reduced-density amorphous InGaZnO₄ (ρ = 5.53 g cm⁻³), O atom (bonded to 1 In, 1 Ga and 2 Zn; 3.24 Å from the defect) at interstitial H (charge +1; as a hydroxyl; nearest metals Zn at 2.5 Å, Ga at 2.7 Å, In at 2.8 Å, Zn at 2.9 Å and Zn at 3.0 Å) | LAK on r2SCAN geometries (remark: such values missed their lab check; a learned potential made the glass) | electric quadrupole coupling constant C_Q of the O-17 nucleus 2.86 MHz